DFT results

GAM gives Pt2CuAl (space group No. 225) a lowest q = 0 optical phonon frequency ν_opt (minus sign if imaginary) of 128.9 cm^-1.

r2SCAN gives In5N2PAs2 (space group No. 160) a volume of 22 Å³ per atom.

MACE-MPA-0 (machine-learned potential) gives SrCaN4 (space group No. 5) (remark: without LO-TO splitting) an ω_max(Γ) of 1478 cm^-1.

PBEsol gives MgCdZn3S5 (space group No. 160) a lowest q = 0 optical phonon frequency ν_opt (minus sign if imaginary) of 33.34 cm^-1, an average electronic part of the relative permittivity of 5.709 and a polarization-averaged long-wavelength refractive index of 2.389.